First-principles data

r²SCAN gives SrPdSe in F-43m a net magnetic moment μ of 0.00 Bohr magnetons per atom.

r²SCAN predicts that Hf3Ru2Ga2 in I4/mmm has a net magnetic moment μ of 0.00 Bohr magnetons per atom.

r²SCAN gives Rb2O2 in Immm a net magnetic moment μ of 0.00 Bohr magnetons per atom.

r²SCAN gives TiNbAl2 in I4/mmm a net magnetic moment μ of 0.00 Bohr magnetons per atom.

r²SCAN predicts that Bi2Hf35Sn11O96 in P2 has a net magnetic moment μ of 0.00 Bohr magnetons per atom.

r²SCAN+rVV10 predicts that LiSc2I2Br in I4/mmm has a net magnetic moment μ of 0.00 Bohr magnetons per atom.

r²SCAN predicts that CsSc3Zr4N8 in P3m1 has a net magnetic moment μ of 0.00 Bohr magnetons per atom.

r²SCAN gives Sr6Ge5N2 in Pmmn a net magnetic moment μ of 0.00 Bohr magnetons per atom.

r²SCAN+U gives KNi2AlO6 in P63/m a net magnetic moment μ of 0.00 Bohr magnetons per atom.

r²SCAN predicts that BaSrLaInO5 in Pnma has a net magnetic moment μ of 0.00 Bohr magnetons per atom.

r²SCAN predicts that Ca8Ti7TcO24 in P-1 has a net magnetic moment μ of 0.00 Bohr magnetons per atom.

r²SCAN+rVV10 gives Sr3Se2Br2 in R-3m a net magnetic moment μ of 0.00 Bohr magnetons per atom.

r²SCAN gives Ga6SbIO14F2 in C2/m a net magnetic moment μ of 0.00 Bohr magnetons per atom.

r²SCAN gives Ti6O7 in P3121 a net magnetic moment μ of 0.00 Bohr magnetons per atom.

B3LYP predicts that Cu16PtSi7O24 in Pm (remark: the magnetic order is undecided) has a net magnetic moment μ of 0.04 Bohr magnetons per atom.

vdW-DF-cx predicts that BiAsSe3 in P21/c has a net magnetic moment μ of 0.00 Bohr magnetons per atom.

HSE06 predicts that Mg7Zn3O10 in Cmmm has a net magnetic moment μ of 0.00 Bohr magnetons per atom.

r²SCAN predicts that FeCo47Si23B in P1 has a net magnetic moment μ of 0.55 Bohr magnetons per atom.

r²SCAN predicts that Mo2OS3 in R3m has a net magnetic moment μ of 0.00 Bohr magnetons per atom.

r²SCAN predicts that PbZrO4 in P2/c has a net magnetic moment μ of 0.00 Bohr magnetons per atom.

r²SCAN+rVV10 predicts that GaGe3As4 in P4332 has a net magnetic moment μ of 0.00 Bohr magnetons per atom.

PBEsol gives YZrNi2 in Amm2 a net magnetic moment μ of 0.00 Bohr magnetons per atom.

HSEsol gives Ag16Cd7PtSi8Se24S8 in Cm a net magnetic moment μ of 0.00 Bohr magnetons per atom.

r²SCAN predicts that arsenopyrite-type RuSbS has a net magnetic moment μ of 0.00 Bohr magnetons per atom.

r²SCAN predicts that Mg4Al15Si13N35 in P3m1 has a net magnetic moment μ of 0.00 Bohr magnetons per atom.

r²SCAN predicts that CdSc4Hf(AsO4)6 in Cm has a net magnetic moment μ of 0.00 Bohr magnetons per atom.

r²SCAN gives Na2ScRhSi4O12 in P2/c a net magnetic moment μ of 0.00 Bohr magnetons per atom.

r²SCAN predicts that LuYO2 in R-3m has a net magnetic moment μ of 0.00 Bohr magnetons per atom.

r²SCAN gives YIr3Sn2 in Pmmn a net magnetic moment μ of 0.00 Bohr magnetons per atom.

HSE06 gives InAlSb2 in I-42d a net magnetic moment μ of 0.00 Bohr magnetons per atom.

r²SCAN gives WCoB in C2/m a net magnetic moment μ of 0.00 Bohr magnetons per atom.

r²SCAN predicts that V2IrB2 in Pnnm has a net magnetic moment μ of 0.00 Bohr magnetons per atom.